HISS + one-dimensional multiphonon theory with HSE06 coupling gives a vacancy of In next to interstitial F in bixbyite In2O3 (Ia-3) (on the In site with 6 O neighbours at a mean 2.19 Å, net spin 2 μB at charge 0 and 1 μB at charge -1) (remark: the same atoms are lower as another defect; one charge is never the lowest (negative U); from an extrapolated curve; other routes probably dominate; such values missed their lab check badly, and real capture can be far faster) a direct multiphonon capture cross-section at 300 K (electron capture at charge 0) of 5.9e-18 cm².
DD-r²SCAN + one-dimensional multiphonon theory with HSE06 coupling gives the Be–vacancy complex (Be_Ga–V_As) in GaAs (total spin moment of 1 μB in the -1 charge state and 0 μB in the -2 charge state) (remark: one charge is never the lowest (negative U); the pair isn't bound at some charges; one vibration describes it poorly; such values missed their lab check badly, and real capture can be far faster) a direct multiphonon capture cross-section at 300 K (electron capture at charge -1) of 1.1e-16 cm².
r²SCAN + one-dimensional multiphonon theory with HSE06 coupling gives Al on Si's site next to a vacancy of C in 4H-SiC (P63mc) (on the hexagonal site of C and the quasi-cubic site of Si, net spin 1 μB at charge 0 and 0 μB at charge -1) (remark: the spin is unsure; from an extrapolated curve; other routes probably dominate; such values missed their lab check badly, and real capture can be far faster) a direct multiphonon capture cross-section at 300 K (hole capture at charge -1) of 7.4e-22 cm².
HSE06 + one-dimensional multiphonon theory predicts that vanadium on the Zn site in ZnO (total spin moment of 1 μB in the +2 charge state and 2 μB in the +1 charge state) (remark: other routes probably dominate; such values missed their lab check badly, and real capture can be far faster) has a direct multiphonon capture cross-section at 300 K (electron capture at charge +2) of 3.8e-16 cm², a direct multiphonon capture cross-section at 150 K (electron capture at charge +2) of 8.4e-16 cm², a direct multiphonon capture cross-section at 450 K (electron capture at charge +2) of 2.3e-16 cm², a direct multiphonon capture coefficient at 300 K (electron capture at charge +2) of 9e-09 cm³/s, an activation energy of the capture cross-section near 300 K (electron capture at charge +2) of -0.03 eV and a direct multiphonon capture cross-section at 300 K (hole capture at charge +1) of 8.8e-21 cm².
DD-r²SCAN + one-dimensional multiphonon theory with HSE06 coupling gives an In-on-P antisite in InP (total spin moment of 2 μB in the +2 charge state and 3 μB in the +1 charge state) (remark: the spin is unsure; from an extrapolated curve; other routes probably dominate; such values missed their lab check badly, and real capture can be far faster) a direct multiphonon capture cross-section at 300 K (electron capture at charge +2) of 2.2e-20 cm².
HISS + one-dimensional multiphonon theory with HSE06 coupling predicts that the N–N complex (N_O–N_O) in baddeleyite-type HfO2 (3-fold Hf-coordinated O site (mean distance 2.08 Å) and 3-fold Hf-coordinated O site (mean distance 2.08 Å), total magnetic moment 2 μB for q = +2 and 1 μB for q = +1) (remark: the spin is unsure; the host also self-traps holes; such values missed their lab check badly, and real capture can be far faster) has a direct multiphonon capture cross-section at 300 K (hole capture at charge +1) of 2.8e-23 cm².
HSE06 + one-dimensional multiphonon theory gives the C–vacancy complex (C_Si–V_N) in beta-Si3N4 (N site in a shell of 3 Si, mean radius 1.73 Å, charge states 0 and -1 with net moments of 1 μB and 0 μB respectively, the -1 state being metastable) (remark: from an extrapolated curve; other routes probably dominate; such values missed their lab check badly, and real capture can be far faster) a direct multiphonon capture cross-section at 300 K (hole capture at charge -1) of 1.1e-21 cm², a direct multiphonon capture cross-section at 150 K (hole capture at charge -1) of 3.7e-22 cm², a direct multiphonon capture cross-section at 450 K (hole capture at charge -1) of 5.5e-21 cm², a direct multiphonon capture coefficient at 300 K (hole capture at charge -1) of 1.3e-14 cm³/s and an activation energy of the capture cross-section near 300 K (hole capture at charge -1) of 0.08 eV.
HISS + one-dimensional multiphonon theory with HSE06 coupling gives Zn on the Y site in cubic Y2O3 (Ia-3) (6-fold O-coordinated Y site, mean distance 2.28 Å, total magnetic moment 1 μB for q = -2 and 0 μB for q = -3) (remark: it has rearranged away from the named sites; one charge is never the lowest (negative U); such values missed their lab check badly, and real capture can be far faster) a direct multiphonon capture cross-section at 300 K (electron capture at charge -2) of 2.6e-20 cm².
HSE06 + one-dimensional multiphonon theory gives the Al–vacancy complex (Al_Zn–V_Ga) in InGaZnO4 (P2/m) (no cation disorder, net spin moment per supercell 1 μB in charge state +1 and 0 μB in charge state 0) (remark: one charge is never the lowest (negative U); the carrier changes its orbital on the way; from an extrapolated curve; other routes probably dominate; such values missed their lab check badly, and real capture can be far faster) a direct multiphonon capture cross-section at 300 K (hole capture at charge 0) of 4e-16 cm², a direct multiphonon capture cross-section at 150 K (hole capture at charge 0) of 5.8e-16 cm², a direct multiphonon capture cross-section at 450 K (hole capture at charge 0) of 3e-16 cm², a direct multiphonon capture coefficient at 300 K (hole capture at charge 0) of 3.2e-09 cm³/s and an activation energy of the capture cross-section near 300 K (hole capture at charge 0) of -0.02 eV.
HSE06 + one-dimensional multiphonon theory gives N on O's site in HfZrO4 (Pc) (on the O site with 2 Hf + 2 Zr neighbours at a mean 2.19 Å, net spin 1 μB at charge +4 and 0 μB at charge +3) (remark: it has rearranged away from the named sites; one charge is never the lowest (negative U); the host also self-traps holes; the repulsion is overstated; such values missed their lab check badly, and real capture can be far faster) a direct multiphonon capture cross-section at 300 K (hole capture at charge +3) of 3.7e-19 cm², a direct multiphonon capture cross-section at 150 K (hole capture at charge +3) of 1.5e-20 cm², a direct multiphonon capture cross-section at 450 K (hole capture at charge +3) of 1.6e-18 cm², a direct multiphonon capture coefficient at 300 K (hole capture at charge +3) of 2.7e-12 cm³/s and an activation energy of the capture cross-section near 300 K (hole capture at charge +3) of 0.10 eV.
r²SCAN + one-dimensional multiphonon theory with HSE06 coupling predicts that Sc on the Ce site in fluorite CeO2 (total spin moment of 2 μB in the +1 charge state and 1 μB in the 0 charge state) (remark: the same atoms are lower as another defect; the carrier changes its orbital on the way; from an extrapolated curve; other routes probably dominate; such values missed their lab check badly, and real capture can be far faster) has a direct multiphonon capture cross-section at 300 K (electron capture at charge +1) of 5.3e-19 cm².
HSE06 + one-dimensional multiphonon theory gives Cu on the Al site in rhombohedral LaAlO3 (total spin moment of 1 μB in the -1 charge state and 0 μB in the -2 charge state) (remark: such values missed their lab check badly, and real capture can be far faster) a direct multiphonon capture cross-section at 300 K (electron capture at charge -1) of 9.8e-17 cm², a direct multiphonon capture cross-section at 150 K (electron capture at charge -1) of 7e-17 cm², a direct multiphonon capture cross-section at 450 K (electron capture at charge -1) of 1e-16 cm², a direct multiphonon capture coefficient at 300 K (electron capture at charge -1) of 1.5e-09 cm³/s and an activation energy of the capture cross-section near 300 K (electron capture at charge -1) of 0.01 eV.